{"formula": "HfTaMo", "sg": "Imma", "xc": "r2SCAN", "C44 [GPa]": 76.9, "C55 [GPa]": 57.6, "C66 [GPa]": 60.2}
{"formula": "Sb(HF₂)F₄", "sg": "C2/m", "xc": "r2SCAN+rVV10", "cell volume per atom [Å3/atom]": 12.7}
{"formula": "C20H12Cl2N2Pd", "sg": "P-1", "xc": "r2SCAN with spin–orbit coupling", "spin splitting ΔE_VB [meV]": 0.00, "spin-splitting parameter α of the valence band [eV Å]": 0.00, "conduction-band spin splitting [meV]": 0.00, "conduction-band spin-splitting constant α [eV Å]": 0.00}
{"formula": "ZrPtCu", "sg": "I4mm", "xc": "r2SCAN", "remark": "metallic, and in good metals electrons carry most of the heat", "K/μ": 2.74, "compressional wave velocity [km s⁻¹]": 4.63, "shear sound velocity [km s⁻¹]": 2.29, "mean acoustic wave velocity [km s⁻¹]": 2.57, "Debye temp. [K]": 301, "κ_min [W/m·K]": 0.79}